Compound	Case	Theory	Remark	Result
clean Si(001)-2×1, with its top layer of Sb	neutral Ge atom on Si's site, 2.36 nm² cell	r2SCAN+rVV10	this method missed its lab check	segregation energy from the ninth atomic layer to the second atomic layer (negative if favourable) -0.05 eV; segregation energy from the ninth atomic layer to the third atomic layer (between the dimer rows) (negative if favourable) -0.03 eV; segregation energy from the ninth atomic layer to the fourth atomic layer (between the dimer rows) (negative if favourable) -0.03 eV; segregation energy from the ninth atomic layer to the fourth atomic layer (under a dimer row) (negative if favourable) 0.02 eV; segregation energy from the ninth atomic layer to the sixth atomic layer (negative if favourable) 0.00 eV
clean Ge-terminated Si(001)-(2×1)	neutral As atom on Si's site, cell cross-section 2.36 nm² parallel to the surface	r2SCAN+rVV10	this method missed its lab check; may include the trapping of the dopant's carrier	segregation energy from the ninth atomic layer to the second atomic layer (negative if favourable) -0.48 eV; segregation energy from the ninth atomic layer to the third atomic layer (between the dimer rows) (negative if favourable) -0.14 eV; segregation energy from the ninth atomic layer to the third atomic layer (under a dimer row) (negative if favourable) -0.31 eV; segregation energy from the ninth atomic layer to the fourth atomic layer (between the dimer rows) (negative if favourable) -0.17 eV; segregation energy from the ninth atomic layer to the fourth atomic layer (under a dimer row) (negative if favourable) -0.36 eV; segregation energy from the ninth atomic layer to the sixth atomic layer (negative if favourable) -0.12 eV
clean germanium (001) surface with a 2×1 reconstruction	neutral B atom on Ge's site, cell cross-section 1.28 nm² parallel to the surface	rev-vdW-DF2//r2SCAN+rVV10	r2SCAN+rVV10 missed its lab check; includes a rearrangement of the surface	segregation energy from the ninth atomic layer to the second atomic layer (negative if favourable) 0.27 eV
H-covered diamond(001)-2×1	neutral N atom on C's site, cell cross-section 1.01 nm² parallel to the surface	rev-vdW-DF2//r2SCAN+rVV10	r2SCAN+rVV10 missed its lab check; a carrier lies partly on the slab's underside; includes a rearrangement of the surface	segregation energy from the ninth atomic layer to the second atomic layer (negative if favourable) -0.43 eV; segregation energy from the ninth atomic layer to the third atomic layer (between the dimer rows) (negative if favourable) -0.08 eV; segregation energy from the ninth atomic layer to the third atomic layer (under a dimer row) (negative if favourable) -0.77 eV; segregation energy from the ninth atomic layer to the fourth atomic layer (between the dimer rows) (negative if favourable) -0.21 eV